Computed values

When CoFe [Cmmm] (+2.25% uniaxial strain along [001], other dimensions held) is calculated with rSCAN, the density of states within about 0.2 eV of the Fermi level is 0.506 states/eV per atom, the mean Fermi velocity is 5.547 10⁵ m/s, the spin polarisation near the Fermi level is -48.51 % and the largest spin moment on one atom is 2.797 μB. As measured, unstrained CoFe (Pm-3m) has an ordered moment of 2.8 μB (for Fe, ordered alloy, approximate, neutron diffraction and magnetization).
We ran rev-vdW-DF2 on Mo3TiS4Se4 [#25] and found that its formation energy is -0.89 eV/atom.
When Hf2CoNi3Si4 [C222] (+1.5% biaxial strain in the (001) plane, other dimensions held) is calculated with GGA-PBE, the density of states within about 0.2 eV of the Fermi level is 0.553 states/eV per atom, the spin polarisation near the Fermi level is 2.52 %, the largest spin moment on one atom is 0.628 μB, the energy relative to the unstrained cell is 7.553 meV/atom and the mean in-plane stress, positive in tension is 5.901 GPa.
When CoI2 [P-3m1] (at 2 GPa) is calculated with rev-vdW-DF2, the calculated band gap is 0.00 eV.